Task: estimate the r2SCAN+rVV10 result for the band of the bend of OH bonded to Si (mixed with the Si-O stretch of OH bonded to Si; motion of the slab's own bonds; 5 modes per cell) at the reacting site after the step Hf-O-H* + ZrCl4 → Hf-O-ZrCl3* + HCl (earlier: HfCl4 binds at O-H and loses Cl as HCl, then H2O replaces the grafted group's Cl with OH, releasing HCl (three times)) on Q³ α-cristobalite SiO2(101) surface (4.9 SiOH nm⁻²) (cell area 1.6 nm²) (remark: not checked against measurements; the product may have lower forms).
Answer: IR intensity per cell from the dynamic dipole normal to the surface 330 km/mol